Crystal & Case & Method & Remark & Quadrupole coupling C_Q of ⁷¹Ga [MHz] & Field-gradient asymmetry η \\
\hline
amorphous form of InGaZnO₄ & Ga atom (bonded to 6 O at 1.92 to 2.14 Å), defect-free quenched configuration #5 & r2SCAN & such values missed their lab check; a learned potential made the glass & -8.8 & 0.70 \\